compound  symmetry  functional  bandwidth of hyperbolic dispersion [eV]  average interband ε₂ between 800 and 2500 nm
tetragonal La2RuAgC  P4/mmm  DFT (r2SCAN)  0.00  20